First-principles data

Within PET-OMat-S+D3(BJ) (machine-learned potential), orthorhombic HgLi2SiS2Se2 [Fmm2] (remark: without LO-TO splitting) is found to have a highest zone-center phonon frequency of 492 cm-1.